ScGa2AlO6 (C2/c), at 300 K | r2SCAN | third-order force as a percentage of the second-order force for classical thermal displacements 14 | four-phonon scattering as a percentage of all scattering of heat-carrying phonons 3 | off-diagonal contribution to lattice thermal conductivity in percent 3
orthorhombic Mg<sub>3</sub>MoN<sub>4</sub> (Pmn2<sub>1</sub>), evaluated at temperature T = 600 K | r2SCAN | third-order force as a percentage of the second-order force for classical thermal displacements 21 | four-phonon scattering as a percentage of all scattering of heat-carrying phonons 6 | off-diagonal contribution to lattice thermal conductivity in percent 3